DFT results

When monoclinic ordered Cs$_{1.5}$Rb$_{0.5}$AuAs [Pm] is calculated with r2SCAN+rVV10, the heat of formation is -0.61 eV atom⁻¹.
We ran r2SCAN on hexagonal PdScSi [P$\bar{6}$2m] and found that its heat of formation is -1.00 eV atom⁻¹.